Computed values

According to LDA, Sc$_2$CuO (R3m) (+3% biaxial strain in the (0001) plane) has a density of states within about 0.2 eV of the Fermi energy of 0.717 states/eV per atom, a mean Fermi velocity ⟨v$_F$⟩ of 2.456 10⁵ m/s, a strain energy of 13.94 meV per atom and a mean biaxial stress (tension positive) of 5.436 GPa.

At the SOGGA level, NbTaSi$_3$As (Cm) (on the lattice of TaNbAsP3) shows a density of states within about 0.2 eV of the Fermi energy of 0.711 states/eV per atom.

At the MS-B86bl level, Ti2MnVPt4 (Cmmm) shows a density of states within about 0.2 eV of the Fermi energy of 0.682 states/eV per atom, a spin polarization ratio near the Fermi energy of -19.25 % and a largest atomic spin magnetic moment of 3.782 μB.

At the LAK level, Ga$_5$FeHf (P4/mmm) (-2.4% uniaxial strain along [100]) shows a density of states within about 0.2 eV of the Fermi energy of 0.307 states/eV per atom.

According to r²SCAN, AuB (P$\bar{3}$m1) (on the lattice of PtB) has a density of states within about 0.2 eV of the Fermi energy of 0.429 states/eV per atom and a mean Fermi velocity ⟨v$_F$⟩ of 6.811 10⁵ m/s.

At the HSE06 level, TiNi2 (Fd-3m) (+1.6% uniaxial strain along [001]) shows a density of states within about 0.2 eV of the Fermi energy of 0.549 states/eV per atom, a strain energy of 2.177 meV per atom and a σ$_{uniaxial}$ (tensile > 0) of 3.548 GPa.

At the GGA-PBEsol level, LaRhGe (P-6m2) shows a density of states within about 0.2 eV of the Fermi energy of 0.843 states/eV per atom, a mean Fermi velocity ⟨v$_F$⟩ of 3.715 10⁵ m/s, a Hill shear modulus of 12.00 GPa, an E$_{VRH}$ of 34.63 GPa, a second-order elastic constant C$_{11}$ of 148.8 GPa and a second-order elastic constant C$_{12}$ of 142.9 GPa.

According to vdW-DF3-opt1, ordered Ti$_{0.25}$Hf$_{0.75}$ (P4/mmm) has a density of states within about 0.2 eV of the Fermi energy of 1.670 states/eV per atom and a mean Fermi velocity ⟨v$_F$⟩ of 3.143 10⁵ m/s.

According to HSE06, HfZr3C4 (Cm) (on the lattice of HfZr3B4) has a density of states within about 0.2 eV of the Fermi energy of 0.100 states/eV per atom.

According to GGA-PBEsol, Ag$_2$Au (C2/m) (-2.25% biaxial strain in the (001) plane) has a density of states within about 0.2 eV of the Fermi energy of 0.260 states/eV per atom, a strain energy of 9.335 meV per atom and a mean biaxial stress (tension positive) of -4.381 GPa.

According to mTASK, WP$_2$ (Cmc2$_1$) (+2% biaxial strain in the (100) plane, other dimensions held) has a density of states within about 0.2 eV of the Fermi energy of 0.147 states/eV per atom.

At the GGA-PBEsol level, Ni$_5$Co (P4/mmm) (-0.8% uniaxial strain along [110]) shows a density of states within about 0.2 eV of the Fermi energy of 1.366 states/eV per atom, a spin polarization ratio near the Fermi energy of -75.51 %, a largest atomic spin magnetic moment of 1.711 μB, a strain energy of 0.382 meV per atom and a σ$_{uniaxial}$ (tensile > 0) of -1.494 GPa.

At the r2SCAN+rVV10 level, TlOsOCl$_4$ (C2/m) (+1% biaxial strain in the (100) plane) shows a density of states within about 0.2 eV of the Fermi energy of 0.436 states/eV per atom, a strain energy of 2.411 meV per atom and a mean biaxial stress (tension positive) of 1.712 GPa.

According to OFR2, Sn$_2$In$_2$Ca (P$\bar{3}$m1) (on the lattice of CaIn2Ge2) has a density of states within about 0.2 eV of the Fermi energy of 0.156 states/eV per atom.

At the OFR2 level, Zr$_3$N$_2$ (R$\bar{3}$m) shows a density of states within about 0.2 eV of the Fermi energy of 0.487 states/eV per atom.

According to r²SCAN, Al$_2$NiCo (Cm) has a density of states within about 0.2 eV of the Fermi energy of 0.525 states/eV per atom, a mean Fermi velocity ⟨v$_F$⟩ of 3.333 10⁵ m/s, a polarization-averaged intraband plasma energy of 4.104 eV and a bulk resistivity × MFP, directional mean of 12.22 10⁻¹⁶ Ω m².